Computed values

According to PBE, Pd2CuAg (C2/m) has a shear sound speed (polycrystalline) of 2.115 km s⁻¹ and a Debye temperature derived from elastic moduli of 286.3 K. At the PBE level, ScTaO4 (Cmmm) shows a shear sound speed (polycrystalline) of 3.763 km s⁻¹ and a Debye temperature derived from elastic moduli of 542.8 K.